First-principles data

## monoclinic BaMgSiS₄ (P2₁/m)
r2SCAN shifted to the HSE06 gap results
refractive index at long wavelengths: 2.18
electronic permittivity: 4.74
refractive index at 589 nm: 2.25
birefringence at long wavelengths: 0.058
birefringence at 589 nm: 0.063
Abbe number: 21

## C16H14N6O (P-1)
r2SCAN+rVV10 shifted to the HSE06 gap results
refractive index at long wavelengths: 1.74
electronic permittivity: 3.04
refractive index at 589 nm: 1.78
birefringence at long wavelengths: 0.101
birefringence at 589 nm: 0.118
Abbe number: 28

## monoclinic Ca₂ScTaN₄ (P2/m)
r2SCAN shifted to the HSE06 gap results
refractive index at long wavelengths: 2.87
electronic permittivity: 8.22
refractive index at 589 nm: 3.53
birefringence at long wavelengths: 0.204
birefringence at 589 nm: 0.339
onset of direct absorption at 1 per μm: 1.98 eV

## cubic LiZnN (lithium zinc nitride) (F-43m)
r2SCAN shifted to the HSE06 gap results
refractive index at long wavelengths: 2.37
electronic permittivity: 5.62
refractive index at 589 nm: 2.64
onset of direct absorption at 1 per μm: 1.91 eV
theoretical onset above band gap: 0.01 eV
onset of direct absorption at 10 per μm: 2.85 eV

## tetragonal Ba₂Cu₂CoO₂S₂ (I4/mmm)
r2SCAN shifted to the HSE06 gap results
refractive index at long wavelengths: 2.41
electronic permittivity: 5.81
refractive index at 589 nm: 2.56
birefringence at long wavelengths: 0.022
birefringence at 589 nm: 0.017
onset of direct absorption at 1 per μm: 2.44 eV

## tetragonal SnF₄ (tin(IV) fluoride) (I4₁/a)
r2SCAN shifted to the HSE06 gap results
refractive index at long wavelengths: 1.56
electronic permittivity: 2.42
refractive index at 589 nm: 1.57
birefringence at long wavelengths: 0.017
birefringence at 589 nm: 0.018
Abbe number: 64

## Tl2AlF5 (Cmcm)
r2SCAN shifted to the HSE06 gap results
refractive index at long wavelengths: 1.67
electronic permittivity: 2.79
refractive index at 589 nm: 1.70
birefringence at long wavelengths: 0.043
birefringence at 589 nm: 0.050
Abbe number: 32

## tetragonal Ba₂HfSe₂S₂ (I4/mmm)
r2SCAN+rVV10 shifted to the HSE06 gap results
refractive index at long wavelengths: 2.57
electronic permittivity: 6.60
refractive index at 589 nm: 2.88
birefringence at long wavelengths: 0.004
birefringence at 589 nm: 0.020
onset of direct absorption at 1 per μm: 2.33 eV

## tetragonal LiCuGa₂S₄ (I-4)
r2SCAN shifted to the HSE06 gap results
refractive index at long wavelengths: 2.35
electronic permittivity: 5.53
refractive index at 589 nm: 2.48
birefringence at long wavelengths: 0.021
birefringence at 589 nm: 0.028
Abbe number: 13

## monoclinic PrCrO₄Cl (C2/m)
r2SCAN shifted to the HSE06 gap results
refractive index at long wavelengths: 2.03
electronic permittivity: 4.14
refractive index at 589 nm: 2.12
birefringence at long wavelengths: 0.164
birefringence at 589 nm: 0.190
Abbe number: 14

## monoclinic NaTl₂ScCl₆ (P2₁/c)
r2SCAN+rVV10 shifted to the HSE06 gap results
refractive index at long wavelengths: 1.90
electronic permittivity: 3.60
refractive index at 589 nm: 1.94
birefringence at long wavelengths: 0.007
birefringence at 589 nm: 0.008
Abbe number: 28

## rhombohedral Li₂PaRuO₆ (R-3)
r2SCAN shifted to the HSE06 gap results
refractive index at long wavelengths: 2.39
electronic permittivity: 5.69
refractive index at 589 nm: 2.58
birefringence at long wavelengths: 0.093
birefringence at 589 nm: 0.102
onset of direct absorption at 1 per μm: 2.70 eV

## FrBiF6 (R-3)
r2SCAN shifted to the HSE06 gap with spin–orbit coupling results
refractive index at long wavelengths: 1.55
electronic permittivity: 2.39
refractive index at 589 nm: 1.57
birefringence at long wavelengths: 0.004
birefringence at 589 nm: 0.002
Abbe number: 40

## NaCaMnO4 (Cmcm)
r2SCAN+U shifted to the HSE06 gap results
refractive index at long wavelengths: 1.89
electronic permittivity: 3.59
refractive index at 589 nm: 1.95
birefringence at long wavelengths: 0.064
birefringence at 589 nm: 0.075
Abbe number: 19

## monoclinic NaTlFe₂Br₈ (C2/m)
r2SCAN+U+rVV10 shifted to the HSE06 gap results
refractive index at long wavelengths: 1.93
electronic permittivity: 3.74
refractive index at 589 nm: 2.07
birefringence at long wavelengths: 0.075
birefringence at 589 nm: 0.090
Abbe number: 6.8

## AlMoO(PO4)2 (P4/ncc)
r2SCAN+U shifted to the HSE06 gap results
refractive index at long wavelengths: 1.74
electronic permittivity: 3.04
refractive index at 589 nm: 1.78
birefringence at long wavelengths: 0.066
birefringence at 589 nm: 0.069
Abbe number: 32